At the r2SCAN level, the (100) surface of HfO2 in Pca21 (polar orthorhombic structure, axes b < c < a, 15.7 Å slab, relaxed in the 1×1 cell, cut between atomic planes 0.17 Å apart, with O outermost on both sides) (remark: may depend on the slab's thickness; not fully relaxed; on a k-mesh that may miss the band edges) shows a calculated slab band gap including surface states of 4.32 eV.
At the r2SCAN level, the recoil ejection of AlCl from the surface of OH-terminated a-Al2O3, reconstructed, then dosed with HCl at 0.9 nm⁻² (kick along the outward normal to the group fragment of 1 Al and 1 Cl as a whole, which has 4 Al-O bonds to the surface and whose Al lies 2.50 Å below the highest atom, 1.11 nm² cell at 0 K) (remark: a learned potential made the glass; on a coarse k-mesh that may miss the band edges) shows a calculated pre-recoil slab bandgap of 4.46 eV.